r²SCAN predicts that Be diffusing by the vacancy mechanism in tungsten (Im-3m, no. 229) (substituting for W, as a complex with a vacant W site) has a Bader charge of Be (in the lowest state) of 1.00 e, a magnetic moment of Be (in the lowest state) of 0 μB, a relaxation volume (in the lowest state) of -9.2 Å³ and a shortest Be-W distance (in the lowest state) of 2.72 Å.